| formula | symmetry | system | theory | electron-phonon resistivity at 300 K [uOhm cm] |
|---|---|---|---|---|
| TaV2Si6 | C222 | on the lattice of TaNb2Si6 | r2SCAN | 59.8 |